Simulation summary

ordered Hf0.5Zr0.5O2 in Pc, Hf-site Ta adjacent to Zr-site La, polar orthorhombic phase, Hf and Zr in alternate (001) planes, charge +1, spin 1/2, about C1 symmetry, nucleus: O with 1 O at 2.07 Å, 2 Hf at 2.20 to 2.33 Å and 2 Zr at 2.22 to 2.27 Å, 2.07 Å from the atom with the most spin; r2SCAN on HSE06 geometries (remark: a lower, rearranged state exists); electric quadrupole interaction constant eQV_zz/h of O-17 -5.94 MHz; Voronoi atomic spin population ρ 0.383 electrons
HfSiO4 in I41/amd, Hf-site Cu, charge -2, spin 1/2, about C2v symmetry, nucleus: O with 1 Si at 1.63 Å and 2 Hf at 2.11 to 2.30 Å, 4.49 Å from the atom with the most spin, mean of 2 alike; r2SCAN on HSE06 geometries; electric quadrupole interaction constant eQV_zz/h of O-17 -2.84 MHz; Voronoi atomic spin population ρ 0.006 electrons
monoclinic HfO2 in P21/c, Hf-site Mg adjacent to O-site C, charge 0, spin 1, on the O site with 3 Hf at a mean 2.08 Å, about C1 symmetry, nucleus: O with 3 Hf at 2.02 to 2.11 Å, 2.73 Å from the atom with the most spin; DD-PBE0 on HSE06 geometries (remark: the ground state is unsure; the sign means little, as η is near 1); electric quadrupole interaction constant eQV_zz/h of O-17 -0.79 MHz
sapphire (Al2O3), interstitial Ta, charge +2, spin 1/2, about Ci symmetry, nucleus: O with 4 Al at 1.88 to 2.21 Å and 1 Ta at 2.08 Å, 2.08 Å from the atom with the most spin, mean of 2 alike; r2SCAN on HSE06 geometries (remark: this charge is never the stable one); electric quadrupole interaction constant eQV_zz/h of O-17 -1.15 MHz; Voronoi atomic spin population ρ 0.032 electrons
monoclinic ZrO2, O vacancy adjacent to Zr-site Ge, charge +1, spin 1/2, on the O site with 3 Zr at a mean 2.09 Å, about C1 symmetry, nucleus: O with 1 Ge at 1.82 Å and 2 Zr at 2.07 to 2.18 Å, 1.82 Å from the atom with the most spin; r2SCAN on HSE06 geometries (remark: this charge is never the stable one); electric quadrupole interaction constant eQV_zz/h of O-17 -3.69 MHz; Voronoi atomic spin population ρ 0.074 electrons
beta-Ga2O3 in C2/m, Ga-site Re, charge +3, spin 1/2, on the Ga site with 6 O at a mean 2.00 Å, about Cs symmetry, nucleus: O with 3 Ga at 1.94 to 2.15 Å and 1 Re at 2.02 Å, 2.02 Å from the atom with the most spin, mean of 2 alike; r2SCAN on HSE06 geometries; electric quadrupole interaction constant eQV_zz/h of O-17 -2.41 MHz; Voronoi atomic spin population ρ 0.043 electrons
B4 ZnO, Zn-site Mo, charge +2, spin 1, about C3v symmetry, nucleus: O with 4 Zn at 1.92 to 1.99 Å, 4.35 Å from the atom with the most spin, mean of 6 alike; r2SCAN on HSE06 geometries; electric quadrupole interaction constant eQV_zz/h of O-17 -0.55 MHz; Voronoi atomic spin population ρ 0.002 electrons
antiferrodistortive SrTiO3, Ti-site Mo, charge +1, spin 1/2, about C1 symmetry, nucleus: O with 1 Mo at 1.96 Å, 1 Ti at 1.99 Å and 2 Sr at 2.70 to 2.72 Å, 1.96 Å from the atom with the most spin; r2SCAN on HSE06 geometries (remark: some of the distortion may be the host's own); electric quadrupole interaction constant eQV_zz/h of O-17 -1.65 MHz; Voronoi atomic spin population ρ 0.052 electrons